First-principles data

4H-SiC (P63mc), Mo on Si's site, 4H polytype, quasi-cubic (k) Si site, charge +2, no free-carrier scattering, 1e20 defects/cm³, 300 K, relaxation-time approximation by HSE06 (partly with r2SCAN force constants) + T-matrix and Boltzmann transport (remark: the same calculation in r2SCAN missed its lab check on dopants that give free carriers; the defect's scattering is probably a little low; from a small supercell, whose images affect the defect strongly) => phonon frequency (below which 50% of the heat is carried) 2.4 THz, phonon mean free path (below which 50% of the heat is carried) 1700 nm
wz-GaN with a cation-site Sc concentration of 8.33%, (0001) epitaxial film, -1% biaxial strain, alloy modeled by one Ga44Sc4N48 SQS by DFT (LDA) (remark: the same calculation in r2SCAN+rVV10 missed its lab check) => optical permittivity perpendicular to c 5.72, optical permittivity along c 5.96
GaMe3 adsorbed on fluorinated wurtzite ZnO(10-10), with 11.9 F per nm², coverage 0.75 per nm², reacted: split into GaC2H6 (on F and O) and CH3 (on Zn), 1 Ga-C bond opened by HSE06-D3//r2SCAN+rVV10 (remark: not checked against measurements; the surface is metastable, as it has a lower form; other products may be lower) => reactive adsorption energy from the gas (negative if exothermic) -1.46 eV
an O vacancy near the interface of amorphous Al2O3 on amorphous In3GaZn2O8, 0.6 Å into the amorphous In3GaZn2O8 from interface 2, total charge 0, reaction: the O vacancy + H2 → 2 H on its cations by HISS (remark: one path at one site in one model; an end point may not be fully relaxed; not checked against measurements) => energy of the initial state relative to the neutral site alone and H2 in the gas 0.58 eV, energy of the transition state relative to the neutral site alone and H2 in the gas 1.26 eV
cleavage of the Si–O bond in the borosilicate glass model cluster SiF3–OB(OH)2 by aqueous F⁻, explicit solvation by 3 further H2O, 1 mol dm⁻³ etchant, by an associative mechanism by DLPNO-CCSD(T)/CBS//B3LYP-D4 plus ωB97M-V/SMD solvation (remark: this method missed its lab check; the change with temperature is unreliable) => log10 of the Eyring rate per bond in s⁻¹ (80 °C, 1 mol/L of etchant) 4.8
amorphous InGaZnO4 quenched at 270 K/ps, O atom (bonded to 3 In and 1 Zn at 2.02 to 2.32 Å), pristine structure from quench run 7 by DFT (r2SCAN) (remark: such values missed their lab check; a learned potential made the glass) => quadrupole coupling C_Q of ¹⁷O -3.57 MHz, field-gradient asymmetry η 0.89
beta-Si3N4, nearest-neighbor C_Si–C_Si pair, charge -4, C1 but nearly Cs symmetry, local vibrational mode: the 4th highest of 5 found about its light atoms, mostly of atoms other than the defect's C and C, in a phonon gap by DFT (r2SCAN) (remark: its lab check passed, but had no case like this; the structure may be metastable in r2SCAN; further local modes may be missing) => isotope shift of the harmonic wavenumber (¹³C in place of ¹²C at both of the defect's C) -2.9 cm-1
reaction C2* → 2 C* on N-terminated ε-TaN(10-11) by harmonic transition-state theory on r2SCAN+rVV10//rev-vdW-DF2 (remark: the same calculation in rev-vdW-DF2 missed its lab check on barriers; a much lower path may exist) => log10 of the forward rate constant in s⁻¹ (200 °C) -25.3, log10 of the forward rate constant in s⁻¹ (300 °C) -18.6, log10 of the forward rate constant in s⁻¹ (400 °C) -13.9, log10 of the backward rate constant in s⁻¹ (300 °C, per site at unit coverages) -8.7
second transition state in the aqueous cleavage of the Ge-H bond of Ge(SiH3)(OH)2-H (a cluster model of SiGe) by water, 3 further explicit waters, in pure water, associative path; at this point: Ge-H breaks and H transfer by ωB97M-V/SMD//B3LYP-D4 => Ge-H Wiberg bond order (bond to the leaving group) 0.37, intrinsic atomic orbital charge on the central Ge 1.19 e, intrinsic atomic orbital charge on the leaving H -0.27 e
amorphous form of Ga2O3, Ga atom (bonded to 5 O at 1.86 to 2.10 Å), pristine structure from quench run 4 by r2SCAN with semicore states (remark: such values missed their lab check; a learned potential made the glass) => quadrupole coupling C_Q of ⁷¹Ga -22.5 MHz
gas-phase dissociative electron attachment e⁻ + HfCl2(OiPr) → HfCl(OiPr)⁻ + Cl by r2SCAN-D4//ωB97X-D3(BJ) (remark: not checked against measurements) => thermochemical threshold energy at 0 K 4.67 eV
an adlayer of acac on Mo(321), 1.11 nm² cell, acac: acetylacetonate by r2SCAN+rVV10//rev-vdW-DF2 (remark: not checked against measurements; at best metastable in rev-vdW-DF2; a forced packing, past saturation) => mean formation energy per adsorbate (5.4 per nm², against CH4(g), H2O(g) and H2(g)) 4.58 eV